BEEF-vdW gives the (101) surface of Hf4NbZn5 in P4/mmm (6.5 Å film) (remark: doubtful: it includes the strain energy of another functional's geometry) a surface energy γ of 1.9 J m⁻².
PBEsol predicts that CaAu2Al intermetallic in R-3m has a bulk modulus K of 61 GPa.
PBEsol gives the (11-20) surface of AgTlO2 in R-3m (3.4 Å film) an EA of 5.0 eV.
HSE06 gives oxygen substituting for selenium (OSe) in chalcopyrite AgAlSe2 in I-42d (1 in 16) a computed maximum gap around the Fermi energy of 2.248 eV and a computed HOMO-LUMO gap of 2.248 eV. Experimentally, undoped AgAlSe2 (chalcopyrite, I-42d) has a band gap of 2.55 eV.
HSE06 predicts that the (10-11) face of Mn3Ga4 intermetallic in R-3m (3.5 Å film) (remark: doubtful: it includes the strain energy of another functional's geometry) has a surface energy γ of 0.8 J m⁻².
HSE06 predicts that a film, in (001) orientation, of Ti2MoGe2Si4 (about 13 Å thick (on the ordered crystal's own axes), with Pt for the outermost Si) has a workfunction of 4.7 eV.
HISS predicts that BaBePH(11-20) surface in P3m1 (6.0 Å film) has an EA of 2.2 eV.
HSE03 gives the (100) face of Zr3FeCu intermetallic in C2/m (11.8 Å film) a workfunction of 2.8 eV.
r2SCAN gives CeRuAsO(101) surface in P4/nmm (7.2 Å film) (remark: doubtful: the cell isn't fully relaxed) a mean density of states in a window of roughly ±0.2 eV centred on E_F of 0.861 states/eV per atom, a spin polarization near the Fermi level of -7.26 % and a maximum site-projected spin moment of 0.774 μB.
r2SCAN predicts that copper substituting for silver (CuAg) (6-fold site) in Ag2S (silver sulfide) in Cmcm (1 in 16) has a length of lattice vector a of 4.753 Å, a b-axis lattice constant of 6.989 Å, a lattice constant c of 7.312 Å, an average nearest-neighbor distance at the 2-coordinate dopant site of 2.161 Å and a change in average atomic volume of -1.054 %.
LDA gives antimony substituting for nickel (SbNi) in L12 Ni3Ge (16.7% Sb) a mean density of states in a window of roughly ±0.4 eV centred on E_F of 0.630 states/eV per atom.
PBEsol gives Sn4Ge6S2Te5Se3 in Pm an excess enthalpy over a mechanical mixture of R3m Sn2Ge3SSe4 and R3m Sn2Ge3STe4 of 13.78 meV per atom.
SCAN+rVV10 predicts that Ta6RhPt5 intermetallic in Immm (remark: doubtful: it includes the strain energy of another functional's geometry) has a formation energy per atom of -0.8 eV per atom.
PBEsol gives InAl2P2Sb(100) surface in I-4m2 (4.1 Å film) a surface energy γ of 0.6 J m⁻².
PBEsol gives the (11-20) surface of SrAg2Te2 in P-3m1 (6.9 Å film) a surface energy γ of 0.4 J m⁻².
PBEsol gives beta-Po(10-10) surface (12.4 Å film) a mean distance to the closest neighbouring atom of 3.071 Å, an extent of the slab's atomic coordinates along the surface normal of 10.49 Å and a separation of the closest pair of atoms of 2.993 Å.